HISS run on O interstitial near the amorphous HfO2/amorphous InGa3Zn2O8 interface, 2.5 Å into the amorphous HfO2 from interface 1, bonded to 2 Hf + 1 O at charge +2, bonded to 3 Hf + 1 Zn at charge -2 (remark: one site in one model; a metastable level in HSE06; the defect moves or rebonds away from this site; the same calculation in HSE06 missed its lab check) finished: Fermi level above the amorphous InGa3Zn2O8 VBM at which charge states +1 and 0 have equal formation energy = 1.49 eV, Fermi level above the amorphous InGa3Zn2O8 VBM at which charge states 0 and -1 have equal formation energy = 3.47 eV
hybrid DFT (HSE06) run on Fe on Ga's site near the interface of amorphous Al2O3 on amorphous InGa3Zn2O8, 0.4 Å into the amorphous InGa3Zn2O8 from interface 1, at a site bonded to 4 O (remark: one site in one model; includes a wider rearrangement of the stack; not converged with the cell's size; an unsure charge correction) finished: Fermi level above the amorphous InGa3Zn2O8 VBM at which charge states +2 and +1 have equal formation energy = 1.06 eV, energy from the +2/+1 transition level up to the amorphous InGa3Zn2O8 CBM = 1.80 eV, Fermi level above the amorphous Al2O3 VBM at which charge states +2 and +1 have equal formation energy = 0.80 eV, energy from the +2/+1 transition level up to the amorphous Al2O3 CBM = 4.64 eV